- LaBa3O4 in I4/mmm, (100) surface, slab thickness = 8.0 Å: r2SCAN DOS near EF (about ±0.2 eV) 0.438 states/eV per atom
- InAu3Sb2 in I4/mmm: vdW-DF DOS near EF (about ±0.2 eV) 0.412 states/eV per atom
- NiIrY2 in P2_1/m: HSE06 DOS near EF (about ±0.2 eV) 0.421 states/eV per atom
- NiPdPtCo in I-4m2, (100) surface, slab thickness = 7.5 Å: r2SCAN DOS near EF (about ±0.2 eV) 0.874 states/eV per atom, degree of spin polarisation around EF -65.37 %, largest local spin magnetic moment μ_spin 2.252 Bohr magnetons
- ScFeAl2 in P4/mmm, (110) surface, 4.1 Å film: rMS-RPBEl DOS near EF (about ±0.2 eV) 0.618 states/eV per atom, largest local spin magnetic moment μ_spin 2.284 Bohr magnetons
- AlGa2Ru3, film with its surfaces parallel to the (010) planes, ≈13-Å-thick layer, film plane {110} in the underlying cubic frame: HISS DOS near EF (about ±0.2 eV) 0.611 states/eV per atom
- GaNiPtSc in P6_3mc: HSE06 DOS near EF (about ±0.2 eV) 0.536 states/eV per atom
- ScRuSi in P-62m, (10-10) surface, 17.8 Å film: r2SCAN+SOC DOS near EF (about ±0.2 eV) 0.365 states/eV per atom
- MnAgSe2 in P-3m1: r2SCAN+rVV10 DOS near EF (about ±0.2 eV) 0.353 states/eV per atom, average vF 4.083 10⁵ m/s, degree of spin polarisation around EF 99.23 %, largest local spin magnetic moment μ_spin 4.147 Bohr magnetons
- V5MoFe4 in P4/mmm, (110) surface, 6.2 Å film: PBEsol DOS near EF (about ±0.2 eV) 0.982 states/eV per atom, largest local spin magnetic moment μ_spin 0.000 Bohr magnetons
- TiPtNiZn in I-4m2, (100) surface, 5.7 Å film: rMS-RPBEl DOS near EF (about ±0.2 eV) 0.857 states/eV per atom
- PtMo2Ti3 in Cmmm, (010) surface, slab thickness = 13.2 Å: MS-PBEl DOS near EF (about ±0.2 eV) 1.031 states/eV per atom
- ZnZr2Si in Amm2, (010) surface, slab thickness = 9.5 Å: r2SCAN DOS near EF (about ±0.2 eV) 0.752 states/eV per atom
- CoRh5 in P-3m1, (10-10) surface, slab thickness = 6.9 Å: r2SCAN (remark: doubtful) DOS near EF (about ±0.2 eV) 1.348 states/eV per atom, degree of spin polarisation around EF -8.59 %, largest local spin magnetic moment μ_spin 2.199 Bohr magnetons
- Co5V2Ta in I4/mmm, (100) surface, slab thickness = 7.2 Å: r2SCAN DOS near EF (about ±0.2 eV) 1.304 states/eV per atom
- Ba2InTe4 in P21/m, (001) surface, 9.3 Å film: HSE06 DOS near EF (about ±0.2 eV) 0.062 states/eV per atom
- Al5Cu3 in C2/m, (100) surface, slab thickness = 13.9 Å: AM05 (remark: doubtful) DOS near EF (about ±0.2 eV) 0.359 states/eV per atom
- BiIrY in P-62m: MS0 DOS near EF (about ±0.2 eV) 0.511 states/eV per atom
- Sn2Au9Ca3 in C2/m, (001) surface, slab thickness = 13.4 Å: r2SCAN (remark: doubtful) DOS near EF (about ±0.2 eV) 0.361 states/eV per atom
- ZnMg2O3, film with its surfaces parallel to the (001) planes, roughly 13 Å in thickness, a {100} face of the cubic parent, outermost zinc substituted with copper: PBEsol DOS near EF (about ±0.2 eV) 0.430 states/eV per atom
- Ni4W in I4/m, (101) surface, slab thickness = 9.0 Å: r2SCAN+rVV10 DOS near EF (about ±0.2 eV) 0.860 states/eV per atom
- In3Se4 in C2/m: SCAN+rVV10 DOS near EF (about ±0.2 eV) 0.179 states/eV per atom
- Pd2Au5Ag2 in C2/m: PBEsol DOS near EF (about ±0.2 eV) 0.324 states/eV per atom, Voigt–Reuss–Hill shear modulus 39.65 GPa, E_Hill 110.3 GPa, Poisson's ratio (Voigt–Reuss–Hill average) 0.391, aggregate compressional wave velocity VP 3.721 km/s, speed of sound (shear waves, polycrystal) 1.574 km/s
- Sc3Au2Cu in P4/mmm: HSE12 DOS near EF (about ±0.2 eV) 0.453 states/eV per atom